First-principles data

At the hybrid DFT (HSE06) level, Ge substituting for Pd in MoSi2-type Ti2Pd (I4/mmm) (1 in 9) shows a substitution energy of 0.28 eV.
According to BEEF-vdW, Mg_Zn× in Zn3CoMg2 (R-3m) (calculated in a cell of 24 atoms) has an electronic DOS in a window of about ±0.4 eV centered on the Fermi energy of 0.505 states/eV per atom.
According to DFT (r2SCAN), SnSi3Ge4C8 (Fmm2) has a direction-averaged hole mass mh (harmonic mean) of 0.422 mₑ and an excess enthalpy over a mechanical mixture of P-4m2 SiGeC2 and P-4m2 SnGeC2 of 13.97 meV per atom.
According to DFT-LDA, a (110) film of AuMgSr2 (≈8-Å-thick layer with the outermost Au substituted by Cu, indices in the ordered crystal's lattice basis) has a work function Φ of 2.81 eV.
According to hybrid DFT (HSE06), Fe substituting for Sn in SnS2 (I41/amd) (1 in 8) (remark: doubtful) has a theoretical max. energy gap near EF of 1.334 eV. Measurements on undoped SnS2 (2H, P-3m1) find a band gap of 2.2 eV (indirect).
According to DFT (PBEsol), Ti substituting for Sc (site 1 of 3) in Sc2S3 (R-3) (1 in 12) has a net spin magnetization integrated over the cell of 1 μB and a highest spin moment of any atom of 0.476 μB.
At the DFT-LDA level, NbV2C2 (R-3m) (remark: doubtful: it includes the strain energy of another functional's geometry) shows an enthalpy of formation of -0.58 eV/atom.
According to DD-r2SCANH, N_O (next to 1 P) in VY2PO8 (I-4m2) (1 of 24 replaced) has a theoretical max. energy gap near EF of 4.186 eV, a theoretical HOMO-LUMO gap of 4.186 eV, a net spin magnetization integrated over the cell of 1 μB and a highest spin moment of any atom of 0.590 μB.
At the PBEsol+U level, CaCu3Si2Ge2O12 (C2/m) shows a net magnetic moment μ of 0.05 Bohr magnetons per atom.
According to DFT (PBEsol), InK2CsBr4 (I4/mmm) has a direction-averaged hole mass mh (harmonic mean) of 0.444 mₑ, a GH of 6.71 GPa, an aggregate Young's modulus Y (VRH) of 17.64 GPa, a single-crystal elastic constant C11 of 36.33 GPa, a single-crystal elastic constant C12 of 4.76 GPa and a single-crystal elastic constant C13 of 5.45 GPa.
According to MACE-MPA-0 (machine-learned potential), the (110) facet of AlCo4Ti5 (P4/mmm) (t_film = 6.1 Å) has a surface energy per unit area of 1.81 J/m^2.
At the DFT (r2SCAN) level, F_N in pyrite-type PdN2 (1 of 32 replaced) shows a lattice constant a of 5.029 Å and an average distance from the impurity site to its closest neighbour of 2.181 Å.